Computed values

At the a search for other structures (r2SCAN, from learned potentials' guesses) level, LiBe4N3 (R-3m) shows an energy above this phase of the most stable alternative polymorph from a structure search of -20 meV atom⁻¹.
According to a search for other structures (r2SCAN, from learned potentials' guesses), Mg2Co (Fm-3m) has an energy above this phase of the most stable alternative polymorph from a structure search of -396 meV atom⁻¹.